Relaxed structures from a DFT study of As on Ge's site at the perfect screw dislocation in Ge (Fd-3m)

They can include metastable forms and reference structures, such as a clean host or a free molecule. Learned potentials proposed many of the starting structures, and made any amorphous part.

The defect in the dipole's cell (AsGe575, net moment 1 μB), relaxed in r2SCAN:
576
Lattice="21.2816 -19.7002 2.0054 20.7081 19.7002 -2.014 0 0 16.0607" pbc="T T T"
Ge 30.174 10.253 -1.001
Ge 27.842 9.475 -0.761
Ge 13.866 6.905 -0.657
Ge 13.871 9.363 -0.723
Ge 16.188 10.206 -0.582
Ge 23.173 10.288 -0.561
Ge 16.188 12.666 -0.553
Ge 25.488 13.591 -0.604
Ge 18.552 6.138 -0.484
Ge 25.522 6.198 -0.549
Ge 20.866 6.984 -0.472
Ge 20.856 9.444 -0.518
Ge 23.167 12.749 -0.513
Ge 18.503 13.507 -0.473
Ge 23.233 2.892 -0.299
Ge 18.584 3.681 -0.337
Ge 18.48 15.966 -0.34
Ge 20.784 16.823 -0.316
Ge 20.721 19.278 -0.062
Ge 14.189 -0.475 0.049
Ge 16.446 0.379 -0.031
Ge 40.818 0.404 -0.005
Ge 5.839 0.473 0.087
Ge 30.068 0.563 0.27
Ge 25.751 -3.663 0.41
Ge 14.115 -2.939 0.371
Ge 5.715 2.922 0.374
Ge 36.101 3.625 0.368
Ge 33.805 2.725 0.481
Ge 28.07 -2.818 0.559
Ge 8.048 3.672 0.629
Ge 11.827 -6.297 0.746
Ge 11.836 -3.877 0.665
Ge 8.046 6.151 0.732
Ge 30.462 -6.969 0.873
Ge 31.359 6.976 0.881
Ge 10.36 9.421 1.011
Ge 31.36 9.436 0.956
Ge 9.473 -6.986 1.086
Ge 10.36 6.954 1.092
Ge 32.776 -6.165 1.228
Ge 29.008 6.285 1.241
Ge 12.696 10.195 1.237
Ge 32.778 -3.685 1.329
Ge 28.974 3.853 1.299
Ge 26.675 10.291 1.292
Ge 7.065 -2.773 1.439
Ge 12.752 2.798 1.406
Ge 15.05 6.108 1.4
Ge 17.362 9.401 1.443
Ge 24.347 9.475 1.43
Ge 26.675 12.76 1.35
Ge 15.014 13.482 1.442
Ge 22.037 6.169 1.544
Ge 17.369 6.943 1.495
Ge 24.351 7.016 1.465
Ge 19.678 10.244 1.488
Ge 19.669 12.703 1.529
Ge 21.983 13.547 1.519
Ge 4.751 -3.64 1.563
Ge 35.114 -2.947 1.575
Ge 26.7 2.912 1.624
Ge 15.07 3.646 1.553
Ge 10.754 -0.569 1.673
Ge 19.756 2.856 1.707
Ge 22.06 3.709 1.687
Ge 21.951 16.004 1.661
Ge 34.995 -0.502 1.855
Ge 26.629 0.451 1.919
Ge 17.539 -0.454 2.038
Ge 24.37 -0.4 2.001
Ge 2.294 0.439 1.984
Ge 12.97 0.369 1.964
Ge 19.839 0.403 1.985
Ge 37.309 0.372 1.972
Ge 6.974 -0.34 2.118
Ge 20.046 -16.841 2.262
Ge 22.35 -15.983 2.29
Ge 22.235 -3.699 2.304
Ge 17.594 -2.911 2.277
Ge 24.541 -2.845 2.348
Ge 37.265 2.822 2.334
Ge 22.323 -13.525 2.429
Ge 19.956 -7 2.437
Ge 22.27 -6.156 2.449
Ge 15.287 -3.756 2.38
Ge 4.546 3.742 2.387
Ge 17.661 -12.764 2.469
Ge 24.637 -12.684 2.509
Ge 17.651 -10.303 2.523
Ge 24.635 -10.223 2.543
Ge 19.968 -9.459 2.48
Ge 15.302 -6.213 2.521
Ge 15.342 -13.609 2.559
Ge 26.956 -6.92 2.621
Ge 10.625 -2.895 2.611
Ge 32.58 3.647 2.609
Ge 12.988 -9.498 2.733
Ge 26.951 -9.379 2.686
Ge 12.99 -7.048 2.74
Ge 29.309 -3.65 2.694
Ge 29.293 -6.125 2.818
Ge 9.201 3.007 2.763
Ge 32.538 6.118 2.815
Ge 30.104 0.587 2.922
Ge 9.104 0.597 3.047
Ge 30.175 10.267 3.021
Ge 33.981 -7.051 3.233
Ge 8.3 -6.13 3.165
Ge 11.549 6.115 3.171
Ge 8.316 -3.655 3.284
As 30.198 3.023 3.268
Ge 11.552 3.644 3.316
Ge 27.832 7.027 3.298
Ge 13.864 9.4 3.299
Ge 27.842 9.488 3.281
Ge 31.616 -2.876 3.353
Ge 13.872 6.934 3.365
Ge 16.19 10.214 3.433
Ge 25.484 13.578 3.399
Ge 18.544 6.13 3.528
Ge 25.513 6.205 3.473
Ge 20.859 6.977 3.539
Ge 20.852 9.436 3.494
Ge 23.169 10.279 3.452
Ge 16.182 12.672 3.462
Ge 23.165 12.739 3.499
Ge 18.496 13.516 3.544
Ge 36.285 -3.761 3.582
Ge 3.546 -2.838 3.632
Ge 16.261 2.817 3.621
Ge 25.52 3.749 3.612
Ge 38.592 -2.913 3.689
Ge 23.221 2.891 3.719
Ge 18.573 3.67 3.675
Ge 18.473 15.976 3.68
Ge 20.778 16.827 3.705
Ge 38.539 -0.455 3.926
Ge 27.957 -0.328 3.878
Ge 3.381 -0.393 3.982
Ge 21 -0.423 4.025
Ge 16.308 0.371 3.99
Ge 23.283 0.437 3.997
Ge 33.982 0.368 3.986
Ge 40.84 0.402 3.982
Ge 20.697 19.28 3.981
Ge 13.989 -0.491 4.098
Ge 5.639 0.459 4.068
Ge 23.524 -16.807 4.271
Ge 18.869 -16.028 4.305
Ge 18.762 -3.733 4.302
Ge 21.068 -2.878 4.28
Ge 31.765 -0.553 4.319
Ge 21.152 -12.72 4.447
Ge 18.789 -6.191 4.438
Ge 25.745 -3.635 4.423
Ge 14.113 -2.94 4.385
Ge 5.714 2.923 4.39
Ge 36.06 3.645 4.398
Ge 18.836 -13.568 4.455
Ge 25.809 -13.501 4.52
Ge 21.143 -10.258 4.49
Ge 16.48 -9.492 4.547
Ge 23.462 -9.415 4.535
Ge 16.475 -7.031 4.516
Ge 23.455 -6.952 4.483
Ge 28.065 -2.77 4.545
Ge 14.168 -12.795 4.619
Ge 25.775 -6.105 4.581
Ge 11.78 -3.69 4.641
Ge 33.74 2.789 4.556
Ge 28.13 -12.686 4.695
Ge 14.164 -10.336 4.689
Ge 28.13 -10.228 4.709
Ge 11.782 -6.169 4.747
Ge 7.993 3.86 4.685
Ge 8.002 6.28 4.763
Ge 30.466 -6.983 4.895
Ge 31.359 6.954 4.895
Ge 30.459 -9.445 4.966
Ge 10.365 9.43 5.027
Ge 31.354 9.421 4.967
Ge 9.467 -6.967 5.113
Ge 10.356 6.969 5.101
Ge 32.82 -6.288 5.223
Ge 29.038 6.166 5.249
Ge 32.831 -3.865 5.3
Ge 12.692 10.215 5.281
Ge 26.655 10.317 5.308
Ge 7.076 -2.816 5.421
Ge 28.964 3.691 5.435
Ge 15.049 6.091 5.413
Ge 24.34 9.475 5.447
Ge 26.658 12.773 5.371
Ge 12.763 2.759 5.453
Ge 17.368 6.936 5.511
Ge 24.34 7.016 5.485
Ge 17.362 9.398 5.456
Ge 19.681 10.242 5.501
Ge 19.674 12.703 5.539
Ge 15.016 13.484 5.465
Ge 21.99 13.55 5.531
Ge 4.758 -3.661 5.565
Ge 35.114 -2.939 5.589
Ge 26.65 2.911 5.639
Ge 15.079 3.623 5.573
Ge 22.027 6.172 5.559
Ge 9.072 0.55 5.689
Ge 19.746 2.857 5.72
Ge 22.05 3.714 5.702
Ge 21.963 16.01 5.672
Ge 35.19 -0.478 5.909
Ge 26.818 0.469 5.913
Ge 17.533 -0.458 6.003
Ge 6.857 -0.389 5.982
Ge 24.502 -0.395 6.012
Ge 19.815 0.402 5.974
Ge 37.447 0.375 5.995
Ge 12.854 0.324 6.128
Ge 2.29 0.436 6.052
Ge 20.05 -16.844 6.274
Ge 22.355 -15.994 6.301
Ge 22.245 -3.691 6.324
Ge 17.586 -2.912 6.283
Ge 37.271 2.82 6.337
Ge 22.328 -13.534 6.442
Ge 15.282 -3.762 6.399
Ge 24.557 -2.84 6.376
Ge 4.543 3.741 6.399
Ge 17.66 -12.756 6.488
Ge 24.643 -12.69 6.524
Ge 17.652 -10.296 6.541
Ge 19.969 -9.454 6.498
Ge 19.96 -6.995 6.456
Ge 15.3 -6.22 6.528
Ge 22.276 -6.15 6.466
Ge 15.341 -13.596 6.591
Ge 24.633 -10.231 6.557
Ge 26.95 -6.95 6.629
Ge 9.203 2.874 6.63
Ge 12.978 -9.5 6.717
Ge 26.959 -9.416 6.693
Ge 12.979 -7.04 6.703
Ge 29.273 -3.658 6.681
Ge 32.503 3.641 6.694
Ge 29.273 -6.131 6.825
Ge 10.628 -3.024 6.774
Ge 32.525 6.113 6.84
Ge 31.725 -0.611 6.957
Ge 30.17 10.254 7.032
Ge 10.726 -0.614 7.061
Ge 8.279 -6.125 7.191
Ge 31.625 -3.022 7.228
Ge 11.529 6.109 7.179
Ge 33.974 -7.026 7.297
Ge 8.278 -3.657 7.333
Ge 11.513 3.635 7.3
Ge 27.827 7.028 7.267
Ge 13.871 9.364 7.306
Ge 27.837 9.481 7.263
Ge 30.207 2.874 7.402
Ge 13.866 6.905 7.372
Ge 16.189 10.205 7.447
Ge 25.487 13.591 7.427
Ge 18.551 6.138 7.546
Ge 25.512 6.198 7.481
Ge 20.855 9.444 7.513
Ge 23.172 10.288 7.471
Ge 16.189 12.665 7.475
Ge 23.167 12.749 7.518
Ge 36.281 -3.76 7.593
Ge 3.568 -2.841 7.637
Ge 16.279 2.825 7.648
Ge 25.506 3.744 7.646
Ge 20.865 6.984 7.56
Ge 18.503 13.507 7.557
Ge 38.585 -2.91 7.714
Ge 23.207 2.89 7.733
Ge 18.583 3.681 7.696
Ge 18.48 15.966 7.689
Ge 20.785 16.822 7.714
Ge 33.861 0.326 7.861
Ge 38.534 -0.456 7.993
Ge 3.523 -0.392 8.004
Ge 20.975 -0.424 8.014
Ge 27.849 -0.389 8.041
Ge 16.446 0.379 8
Ge 23.274 0.433 7.966
Ge 40.816 0.404 8.025
Ge 20.722 19.277 7.966
Ge 14.189 -0.475 8.08
Ge 5.84 0.472 8.117
Ge 23.518 -16.806 8.296
Ge 18.869 -16.022 8.313
Ge 18.754 -3.728 8.313
Ge 21.06 -2.878 8.291
Ge 30.067 0.546 8.332
Ge 25.75 -3.665 8.443
Ge 14.115 -2.939 8.401
Ge 5.717 2.921 8.403
Ge 36.073 3.624 8.411
Ge 18.841 -13.565 8.467
Ge 25.811 -13.501 8.544
Ge 21.155 -12.721 8.457
Ge 21.144 -10.262 8.503
Ge 23.46 -9.42 8.548
Ge 16.466 -7.031 8.533
Ge 23.451 -6.961 8.499
Ge 18.781 -6.187 8.452
Ge 33.76 2.756 8.539
Ge 14.149 -12.776 8.641
Ge 16.474 -9.49 8.564
Ge 25.771 -6.127 8.594
Ge 28.068 -2.819 8.593
Ge 14.147 -10.308 8.704
Ge 11.837 -3.878 8.695
Ge 8.049 3.671 8.659
Ge 28.124 -12.664 8.762
Ge 28.126 -10.21 8.755
Ge 11.827 -6.298 8.776
Ge 8.047 6.151 8.762
Ge 30.462 -6.97 8.903
Ge 31.35 6.974 8.917
Ge 30.463 -9.437 8.982
Ge 10.36 9.421 9.041
Ge 31.358 9.434 8.986
Ge 9.473 -6.986 9.118
Ge 10.36 6.953 9.122
Ge 32.776 -6.167 9.258
Ge 28.975 3.861 9.341
Ge 28.997 6.281 9.257
Ge 12.696 10.194 9.267
Ge 26.674 10.289 9.323
Ge 32.779 -3.688 9.361
Ge 12.753 2.798 9.438
Ge 15.05 6.108 9.431
Ge 26.675 12.759 9.381
Ge 7.065 -2.773 9.47
Ge 17.37 6.942 9.527
Ge 24.351 7.016 9.5
Ge 17.362 9.401 9.473
Ge 24.347 9.475 9.462
Ge 19.678 10.244 9.519
Ge 15.015 13.479 9.47
Ge 4.751 -3.64 9.595
Ge 35.113 -2.942 9.607
Ge 26.699 2.92 9.639
Ge 15.071 3.646 9.585
Ge 22.037 6.169 9.577
Ge 19.669 12.702 9.56
Ge 21.983 13.547 9.55
Ge 10.754 -0.569 9.703
Ge 19.752 2.856 9.743
Ge 22.055 3.709 9.726
Ge 21.951 16.004 9.692
Ge 34.992 -0.495 9.891
Ge 24.371 -0.4 10.032
Ge 2.295 0.438 10.014
Ge 12.971 0.369 9.994
Ge 19.838 0.402 10.018
Ge 37.308 0.373 10.004
Ge 26.628 0.456 9.953
Ge 17.538 -0.455 10.069
Ge 6.974 -0.341 10.149
Ge 20.039 -16.84 10.291
Ge 22.346 -15.984 10.318
Ge 22.234 -3.7 10.335
Ge 17.594 -2.912 10.307
Ge 15.287 -3.757 10.411
Ge 24.539 -2.846 10.38
Ge 37.261 2.822 10.366
Ge 4.546 3.741 10.415
Ge 22.321 -13.526 10.459
Ge 17.658 -12.765 10.5
Ge 24.636 -12.685 10.539
Ge 19.966 -9.461 10.51
Ge 19.954 -7.001 10.468
Ge 22.268 -6.157 10.479
Ge 15.338 -13.609 10.593
Ge 17.649 -10.304 10.554
Ge 24.634 -10.224 10.573
Ge 15.301 -6.213 10.551
Ge 10.625 -2.896 10.64
Ge 26.951 -9.38 10.716
Ge 26.955 -6.922 10.652
Ge 29.312 -3.654 10.726
Ge 32.548 3.639 10.681
Ge 12.985 -9.498 10.764
Ge 12.989 -7.048 10.771
Ge 29.293 -6.127 10.848
Ge 9.201 3.007 10.793
Ge 32.546 6.107 10.839
Ge 30.095 0.598 10.972
Ge 9.104 0.597 11.077
Ge 30.175 10.267 11.052
Ge 8.299 -6.128 11.196
Ge 11.549 6.115 11.202
Ge 33.981 -7.053 11.263
Ge 8.316 -3.654 11.316
Ge 30.2 3.007 11.26
Ge 11.552 3.644 11.347
Ge 27.842 7.022 11.329
Ge 13.863 9.4 11.33
Ge 27.844 9.482 11.31
Ge 31.622 -2.893 11.39
Ge 13.871 6.934 11.396
Ge 25.485 13.575 11.43
Ge 25.52 6.203 11.503
Ge 20.853 9.436 11.525
Ge 16.189 10.213 11.463
Ge 23.17 10.28 11.484
Ge 16.182 12.671 11.492
Ge 23.165 12.739 11.53
Ge 36.288 -3.765 11.609
Ge 25.536 3.747 11.641
Ge 18.545 6.131 11.56
Ge 20.861 6.977 11.572
Ge 18.496 13.515 11.574
Ge 38.594 -2.915 11.718
Ge 3.546 -2.838 11.663
Ge 16.262 2.818 11.654
Ge 18.573 3.671 11.71
Ge 18.473 15.975 11.71
Ge 20.778 16.826 11.735
Ge 23.233 2.893 11.752
Ge 27.967 -0.344 11.902
Ge 38.544 -0.456 11.953
Ge 3.382 -0.394 12.013
Ge 16.308 0.371 12.021
Ge 23.285 0.438 12.029
Ge 33.975 0.366 12.024
Ge 40.843 0.401 12.01
Ge 20.698 19.28 12.012
Ge 13.989 -0.491 12.129
Ge 21.003 -0.422 12.056
Ge 5.638 0.46 12.099
Ge 23.525 -16.808 12.298
Ge 18.866 -16.028 12.335
Ge 18.763 -3.732 12.332
Ge 21.069 -2.877 12.31
Ge 31.758 -0.569 12.327
Ge 14.113 -2.939 12.416
Ge 5.713 2.923 12.42
Ge 36.076 3.643 12.439
Ge 18.835 -13.568 12.485
Ge 25.808 -13.502 12.549
Ge 21.151 -12.721 12.477
Ge 21.142 -10.26 12.52
Ge 16.476 -7.03 12.546
Ge 23.453 -6.955 12.513
Ge 18.79 -6.19 12.469
Ge 25.742 -3.642 12.453
Ge 16.481 -9.49 12.578
Ge 23.461 -9.417 12.565
Ge 25.772 -6.109 12.611
Ge 28.058 -2.779 12.574
Ge 33.761 2.791 12.587
Ge 14.167 -12.788 12.651
Ge 28.129 -12.686 12.725
Ge 14.166 -10.333 12.72
Ge 28.13 -10.229 12.74
Ge 11.78 -3.689 12.671
Ge 7.992 3.86 12.715
Ge 11.782 -6.168 12.778
Ge 8.001 6.28 12.793
Ge 30.466 -6.986 12.925
Ge 31.36 6.951 12.919
Ge 30.458 -9.446 12.996
Ge 31.358 9.417 12.995
Ge 9.467 -6.967 13.143
Ge 10.356 6.968 13.132
Ge 10.364 9.429 13.058
Ge 32.821 -6.297 13.257
Ge 32.834 -3.877 13.335
Ge 29.045 6.154 13.283
Ge 12.692 10.213 13.314
Ge 26.66 10.31 13.341
Ge 29.04 3.677 13.397
Ge 15.048 6.091 13.444
Ge 26.66 12.768 13.403
Ge 7.074 -2.814 13.45
Ge 12.762 2.759 13.484
Ge 17.368 6.937 13.542
Ge 24.347 7.014 13.514
Ge 17.362 9.399 13.487
Ge 24.343 9.473 13.478
Ge 19.68 10.243 13.532
Ge 15.017 13.48 13.496
Ge 4.757 -3.663 13.596
Ge 35.118 -2.951 13.616
Ge 15.077 3.624 13.604
Ge 22.033 6.172 13.591
Ge 19.674 12.703 13.57
Ge 21.99 13.551 13.562
Ge 9.072 0.55 13.719
Ge 26.71 2.923 13.654
Ge 22.062 3.714 13.734
Ge 21.962 16.011 13.703
Ge 19.755 2.858 13.753
Ge 35.201 -0.494 13.927
Ge 26.831 0.475 13.93
Ge 17.534 -0.457 14.034
Ge 6.856 -0.388 14.014
Ge 24.513 -0.39 14.04
Ge 19.817 0.403 14.005
Ge 37.454 0.372 14.023
Ge 2.29 0.436 14.082
Ge 12.853 0.324 14.158
Ge 20.056 -16.845 14.299
Ge 22.359 -15.993 14.328
Ge 17.586 -2.911 14.313
Ge 15.282 -3.761 14.429
Ge 22.247 -3.688 14.353
Ge 24.559 -2.837 14.404
Ge 37.297 2.817 14.364
Ge 4.543 3.742 14.429
Ge 22.329 -13.533 14.471
Ge 17.661 -12.755 14.519
Ge 19.971 -9.453 14.528
Ge 19.961 -6.994 14.487
Ge 22.277 -6.148 14.497
Ge 15.343 -13.597 14.62
Ge 24.643 -12.69 14.554
Ge 17.653 -10.295 14.571
Ge 24.634 -10.231 14.587
Ge 15.301 -6.219 14.558
Ge 12.98 -9.497 14.747
Ge 26.959 -9.416 14.723
Ge 12.979 -7.037 14.734
Ge 26.95 -6.95 14.659
Ge 29.272 -3.66 14.708
Ge 9.201 2.874 14.661
Ge 32.529 3.635 14.724
Ge 10.627 -3.024 14.804
Ge 29.273 -6.132 14.855
Ge 32.531 6.109 14.863
Ge 31.734 -0.614 14.972
Ge 10.725 -0.614 15.092
Ge 8.279 -6.125 15.221
Ge 11.528 6.109 15.209
Ge 33.975 -7.03 15.331
Ge 31.623 -3.024 15.257
Ge 11.511 3.635 15.33
Ge 27.838 7.019 15.296
Ge 8.276 -3.657 15.362
Ge 30.221 2.886 15.426
Ge 36.283 -3.765 15.623
Ge 38.586 -2.913 15.745
Ge 3.567 -2.841 15.667
Ge 16.279 2.826 15.677
Ge 25.543 3.742 15.662
Ge 33.877 0.305 15.874
Ge 38.537 -0.459 16.023
Ge 3.522 -0.392 16.035
Ge 20.979 -0.422 16.044
Ge 23.281 0.435 15.992
Ge 27.851 -0.389 16.064
Ge 23.518 -16.805 16.326
Ge 18.887 -16.021 16.342
Ge 18.756 -3.726 16.343
Ge 21.062 -2.875 16.321
Ge 18.844 -13.564 16.496
Ge 21.157 -12.719 16.487
Ge 21.145 -10.261 16.533
Ge 23.452 -6.96 16.529
Ge 18.782 -6.186 16.482
Ge 25.811 -13.5 16.574
Ge 16.476 -9.489 16.595
Ge 23.462 -9.419 16.579
Ge 16.467 -7.03 16.563
Ge 25.772 -6.125 16.624
Ge 14.153 -12.774 16.669
Ge 14.149 -10.306 16.733
Ge 28.124 -12.664 16.792
Ge 28.126 -10.21 16.786
Ge 30.462 -9.436 17.013
